Within DFT-r2SCAN, the Mg-doped Σ9 (221)[1-10] symmetric tilt grain boundary in fcc Ir (areal solute density 1.13 atoms/nm²) (remark: this method missed its lab check) is found to have a minimum segregation energy over all sites, relative to the most stable bulk Ir site (negative if bound) of -0.24 eV.

gaseous SiCl3(hfac) (name: trichloro(hexafluoroacetylacetonato)silane) was studied in ωB97M-V//ωB97X-D3(BJ), where its cation relaxation energy (E_relaxed − E_neutral geometry) equals -0.70 eV and its E(anion, optimized) − E(anion, neutral geometry) equals -1.41 eV.

the aqueous oxidation of the Ge-Si bond of GeH(SiH3)2-SiH3 (a cluster model of SiGe) by H2O2 with HF (3 further explicit waters, etchant at 1 mol/L, its parts already together, multistep oxidation) was studied in ωB97M-V/SMD//B3LYP-D4 (remark: this method missed its lab check), where its electronic energy change on forming the reactant complex from the isolated reactants equals -22.2 kJ mol⁻¹, its electronic energy of the intermediate relative to separated reactants, bond intact equals 54.6 kJ mol⁻¹, its electronic energy of the second transition state relative to the separated reactants (Ge-O forms, Ge-Si breaks, O-O breaks and 2 H transfers) equals 77.5 kJ/mol and its electronic energy of the exit-channel complex relative to the separated-reactant asymptote equals -445.4 kJ mol⁻¹.

Within r²SCAN+rVV10, the band of the O-H stretch of hydrogen-bonded OH bonded to two Hf (one mode per cell) at the reacting site after the step N-H* + SiMe3(NMe2) → N-SiMe3* + HNMe2 on aminated monoclinic HfO2(001) with 3.8 bridging NH2 and 3.8 bridging OH per square nanometre (cell covering 1.1 square nanometres) (remark: not checked against measurements; the product may have lower forms) is found to have an IR intensity per cell from the dynamic dipole normal to the surface of 4.4 km/mol.

Within DFT-PBEsol, zinc blende Al0.75Sc0.25N with Zn on 4.17% of the cation sites and Hf on 4.17% of the cation sites (stress-free, one quasi-random Al32Sc12Hf2Zn2N48 cell) (remark: not checked against measurements) is found to have a cell length a of 4.524 Å.

Within HSE06 ΔSCF, an O atom (bonded to 2 Si at 1.62 to 1.67 Å with an angle of 137°; 3.2 Å from the defect's centre; 0.8 Å into the amorphous SiO2 from the interface) at interstitial H (charge -1; 2.4 Å into the amorphous SiO2 from the interface) in a stack of SiO2 film on the Si(111) substrate (remark: atoms' shifts narrowly missed their lab check; one small model of the interface; a bond of the stack has broken) is found to have a defect-induced shift in the O 1s binding energy of the same atom of -0.35 eV.

a Si vacancy near the interface of Si3N4 on Si(111) (1.7 Å into the Si from interface 1, at a site bonded to 4 Si) was studied in DFT-HSE06 (remark: one site in one model; one charge is only metastable; this method missed its lab check), where its thermodynamic transition level ε(-1/-2) relative to the Si valence band maximum equals 1.17 eV, its energy from the -1/-2 defect level up to the conduction band minimum of silicon equals -0.04 eV, its thermodynamic charge-state transition energy (-1/-2) measured from the valence band top of amorphous Si3N4 equals 2.65 eV and its thermodynamic transition level (-1/-2), energy below the conduction band minimum of amorphous Si3N4 equals 1.79 eV.

one adsorbed S atom on an Pd(111) substrate was studied in RPBE (remark: the same calculation in r2SCAN+rVV10 missed its lab check on barriers; the slab's magnetism may be an artefact), where its hopping barrier along the easiest diffusion direction equals 0.355 eV.

Within rev-vdW-DF2//r²SCAN+rVV10, the etch step (*Ge)2(*GeH)Ge(SH) + HF(g) + HF(g) → (*Ge)(*GeH)GeF(SH) + *GeH + HF(g) (HF breaking the Ge-Ge back bond, with a second HF as the proton's relay) on germanium (100)-(2×1) whose dimers each hold one SH and one hydrogen, with all SH on the same side of the row (one Ge atom whose starting neighbours are S at 2.26, Ge at 2.45, Ge at 2.46 and Ge at 2.50 Å, A = 1.28 nm²) (remark: not checked against measurements; a better way to the gas may need less) is found to have a product desorption energy of 0.45 eV.

A Zn atom (bonded to 4 O; 3.59 Å from the defect) at an O vacancy holding one H (charge -1; as H on metal; the missing O was bonded to 2 In and 1 Zn; nearest metals In at 1.5 Å, In at 1.8 Å, Zn at 2.1 Å, Ga at 3.3 Å and Zn at 3.5 Å) in amorphous InGaZnO4 of low density (5.24 g/cm³) was studied in DFT-r2SCAN (remark: not checked against measurements; a learned potential made the glass; it may ionize in a larger cell; metals trap two of the electrons, and in HSE06 such forms are almost never as stable as charge +1; without the cell's charged background, about 0.2 eV higher per unit of positive charge; with the core hole its sign may differ), where its initial-state ΔBE(Zn 1s) vs. the Zn mean in the defect-free film equals -0.26 eV and its initial-state zinc 1s core-electron binding energy minus that of the same atom without the defect equals 0.13 eV.

The band of the antisymmetric C-H stretch of CH3 bonded to C (one mode per cell) at the reacting site before the step Et* + H* → C2H6 (earlier: C2H6 dissociates at a bond to H) on bare Rh(111) (1.0 nm² cell) was studied in rev-vdW-DF2, where its avg. bond length (stretching bonds) equals 1.101 Å.

Within HSE06 on r²SCAN geometries, an O atom (bonded to 1 In, 1 Ga and 2 Zn; 3.08 Å from the defect) at an O vacancy with one H 3.7 Å away (charge -1; as H on metal; the missing O was bonded to 4 In; the metals nearest to the vacant site are Ga at 1.7 Å, In at 1.7 Å, In at 1.8 Å, In at 3.2 Å and Zn at 3.6 Å) in amorphous In-Ga-Zn-O (In:Ga:Zn = 4:1:1) (remark: such values missed their lab check; a learned potential made the glass; it may ionize in a larger cell; metals trap two of the electrons, and in HSE06 such forms are almost never as stable as charge +1) is found to have a ¹⁷O QCC (C_Q) of 2.98 MHz.

titanium substituted for aluminum at the coincidence-site-lattice (CSL) interface of NiAl(110) and Ru(0001) (one solute per 0.93 nm² of interface, lattice-matched at 8:15 surface cells with a 30° twist, mismatch strain of -0.2% and -2.2% taken up by Ru) was studied in DFT-r2SCAN (remark: not checked against measurements; an idealized interface, with no sites tried inside the Ru; the conductor would break within itself first), where its bulk-to-free-surface segregation energy of a substitutional solute, bulk NiAl to NiAl fracture surface (negative ⇒ segregation favoured) equals -0.16 eV.

Within LAK on r²SCAN geometries, a Zn atom (bonded to 4 O; 2.52 Å from the defect) at interstitial H (charge +1; as a hydroxyl; nearest metals Zn at 2.4 Å, Zn at 2.5 Å, In at 2.6 Å, In at 2.9 Å and Zn at 2.9 Å) in amorphous In-Zn oxide (In:Zn = 1:3) (remark: such values missed their lab check; a learned potential made the glass; includes a lasting rearrangement of the glass) is found to have a ⁶⁷Zn quadrupolar coupling constant C_Q of -20.7 MHz.

Within DFT-HSE06, W_Se point defect in suspended monolayer 2H-MoSe2 (remark: a lower bound, as the guest's own compounds aren't counted; not checked against measurements) is found to have a formation energy in charge state 0, Mo-rich conditions, with W in equilibrium with bcc W of 4.99 eV and a formation energy in charge state 0, Se-rich conditions, with W in equilibrium with bcc W of 6.15 eV.

the gas-phase oxidative addition IrCp + NH3 → IrH(NH2)Cp was studied in transition-state theory with Eckart tunneling on PW6B95-D3(BJ)//ωB97X-D3(BJ) (remark: the same calculation in ωB97M-V missed its lab check on rates; in ωB97M-V at 300 °C it's limited by collisions, so only an upper bound; needs a change of spin, so may be far slower; overstated, as the saddle lies below the reactants; may be far slower at low pressure; strong spin-orbit coupling is left out), where its log₁₀ k_∞ at 100 °C (triplet PES, k_∞ in cm³ molec⁻¹ s⁻¹) equals -9.3, its log₁₀ k_∞ at 200 °C (triplet PES, k_∞ in cm³ molec⁻¹ s⁻¹) equals -9.2, its log₁₀ k_∞ at 300 °C (triplet PES, k_∞ in cm³ molec⁻¹ s⁻¹) equals -9.2 and its log₁₀ k_∞ at 400 °C (triplet PES, k_∞ in cm³ molec⁻¹ s⁻¹) equals -9.2.

Within LAK on r²SCAN geometries, an O atom (bonded to 2 In and 1 Ga; 3.89 Å from the defect) at an O vacancy (charge 0; the missing O was bonded to 1 In and 2 Ga; nearest metals Ga at 1.7 Å, Ga at 2.0 Å, In at 2.4 Å, In at 2.9 Å and Ga at 3.7 Å) in amorphous In-Ga mixed oxide with a molar In-to-Ga ratio of 2:1 (remark: such values missed their lab check; a learned potential made the glass; it may ionize in a larger cell) is found to have a ¹⁷O QCC (C_Q) of 5.00 MHz.

Within a mean-field microkinetic model on optB88-vdW//rev-vdW-DF2 (worse than guessing on published processes), W(CH3)6 + O2 + NH3 thermal ALD of W on an W(110) substrate, reactants dosed in the order listed (doses: 10 Pa for 2 s then 100 Pa for 10 s then 100 Pa for 10 s, with 5 s purges) (remark: this model missed its lab check; the model has no sink for the precursor's carbon, so any that stays limits growth; saturation is unsure, as dense layers rebuild the surface; self-limited growth, with solid W17O47 favoured) is found to have a net W atom uptake per ALD cycle at 100 °C of 2.2 atoms/nm² and a net W atom uptake per ALD cycle at 200 °C of 2.4 atoms/nm².

Within BEEF-vdW on rescaled rev-vdW-DF2 geometries, Rh in place of one Si atom in the top plane of the Ni/Si-terminated NiSi(111) surface (axes b < a < c, Rh relaxes off the site) (remark: the same calculation in rev-vdW-DF2 missed its lab check on pure metals; a host atom moved far off its site) is found to have a formation energy of substitutional Rh on the Si site (referenced to the elemental solids) of 0.39 eV and a segregation energy E_seg with respect to the same type of site at a depth of 4.9 Å (negative if this site is favoured) of -1.04 eV.

a Ga dangling bond (backed by three N) with added Cl near the interface of SiO2 on the polar faces of GaN (0.6 Å into the GaN from interface 1, the Ga face, (0001), of GaN against SiO2) was studied in DFT-HSE06 (remark: one site in one model; the passivant doesn't stay bonded at the defect; the defect moves or rebonds away from this site), where its net spin magnetic moment in charge state -1 equals 1 μ_B, its shortest bond distance from the Cl atom, to a neighbouring Ga, charge state -1 equals 2.258 Å, its IAO partial charge on Cl (charge state -1) equals -0.17 e and its peak single-atom spin from Hirshfeld population analysis, on Ga, in the -1 charge state equals 0.51 μ_B.

Within DFT-HSE06, a Cu_{Mg} center in magnesia (MgO) (charge +1, spin 1, about Oh symmetry) is found to have a summed spin population Σρ(Cu) of 1.02 electrons, a summed spin population Σρ(Mg) of 0.01 electrons and a summed spin population Σρ(O) of 0.97 electrons.

Within CCSD(T)//ωB97X-D3(BJ), the gas-phase ion-pair formation e⁻ + WO2H(OiPr) → W(O)H(OiPr)⁺ + O⁻ + e⁻ (remark: not checked against measurements; some of this molecule's thresholds have a large triples correction) is found to have a thermodynamic threshold energy at 0 K of 13.63 eV.

Within ωB97M-V/C-PCM//B3LYP-D4, the aqueous oxidation of the Ge-Ge bond of Ge(GeH3)(OH)F-GeH3 (a cluster model of germanium) by peracetic acid (3 further explicit waters, etchant at 1 mol/L, multistep oxidation) (remark: this method missed its lab check; the change with temperature is unreliable; B3LYP-D4 and ωB97M-V disagree, so the saddle may be misplaced; probably too high, as this functional overestimates saddles with a long O-O bond; ωB97M-V's barriers for Ge and SiGe are far above those from measured etch rates) is found to have a log10 of the per-bond transition state theory rate in s⁻¹ at 80 °C in 1 M etchant of -4.7.

interstitial O near the interface of Al2O3 on Ge(001) (0.6 Å into the Ge from interface 2, the lower (001) face of Ge against Al2O3, bonded to 2 Ge at charge 0, bonded to 1 Al + 2 Ge at charge -2, Fermi level at the VBM of Ge, against O2 molecules) was studied in DFT-HSE06 (remark: one site in one model; not checked against measurements), where its formation energy, charge state -2 equals -0.74 eV.